Simulation summary

SrCuBi [P-6m2] by WC -> DOS within ~0.2 eV of E$_{F}$ 0.274 states/eV per atom, Fermi-surface average of v$_{F}$ 3.865 10⁵ m/s
TiNiCuAl [F-43m], +1% biaxial strain in the (001) plane, other dimensions held by hybrid DFT (HSE06) -> DOS within ~0.2 eV of E$_{F}$ 0.333 states/eV per atom, Fermi-surface average of v$_{F}$ 4.304 10⁵ m/s, total energy per atom referenced to zero strain 2.730 meV/atom, mean in-plane normal stress in the tension-positive convention 3.273 GPa